Simulation summary

Task: estimate the transition-state theory on rev-vdW-DF2//r2SCAN+rVV10 (no better than guessing on published processes) result for the initial uptake of bis(acetylacetonato)dioxomolybdenum after the inhibitor bis(dimethylamino)dimethylsilane (100 Pa; a layer with a one-molecule gap in each cell wherever it stays) on clean Mo(110) vs. a-Si₃N₄, σ(NH₂) = 4.3 nm⁻², σ(NH) = 4.3 nm⁻² (precursor partial pressure 10 Pa) (remark: this method missed its lab check on sticking probabilities; first steps on ideal surfaces, not a film's selectivity; one patch of a glass that a learned potential made; the slab has a lower form; this approach missed its lab check on selectivity; uptake on Mo(110) may be too high; uptake on Si3N4 may be too low).
Answer: log10 of the uptake rate on Mo(110) over that on Si3N4 (150 °C) 3.0, log10 of the uptake rate on Mo(110) over that on Si3N4 (250 °C) 3.8 and log10 of the uptake rate on Mo(110) over that on Si3N4 (350 °C) 4.2